DFT results

Formula; Symmetry; Functional; Remark; Mixing energy relative to Cd4HgSeTe4 and Mg4HgSeTe4 in the Imm2 structure [meV atom⁻¹]
Mg3CdHgSeTe4; Cm, #8; r2SCAN+D3(BJ); doubtful: it includes the strain energy of another functional's geometry; -3.756